Simulation summary

formula  system  theory  remark  reaction energy of filling the O vacancy (negative if favourable) (from ½F2, charge 0 when empty and +1 when filled, Fermi level at the conduction band minimum) [eV]
substitutional F at the O site in a-InGaZnO with In:Ga:Zn = 1:1:2  where the removed O had bonds to In (2.04 and 2.17 Å) and Zn (2.07 and 2.10 Å)  HSE06 (relaxed in HSE06)  a learned potential made the glass; not checked against measurements; one site in one model  -3.86